| Crystal | Space group | Theory | Total magnetic moment per atom [μ_B/atom] |
|---|---|---|---|
| Ca2Mg2SeS3 | P2/c | r2SCAN | 0.0 |
| Bi4Si3S12 | I-43d | r²SCAN+rVV10 | 0.0 |
| Ca3BN3 | P4/mmm | r2SCAN | 0.0 |
| YHfN2 | P4/mmm | r2SCAN | 0.0 |
| SrAg2SiS4 | I222 | r²SCAN+rVV10 | 0.0 |
| LiSrScN2 | P21/c | r2SCAN | 0.0 |
| MoBe2 | Fd-3m | PBEsol | 0.0 |
| CrTi2O5 | P-1 | r²SCAN+U | 0.0 |
| LaMg2TaN4 | I-42m | r2SCAN | 0.0 |
| K2HfTe3 | C2/m | r²SCAN+rVV10 | 0.0 |
| CdIn2GeN4 | I-42m | HSE06 | 0.0 |
| CsTa2Se4 | Pmm2 | r2SCAN | 0.0 |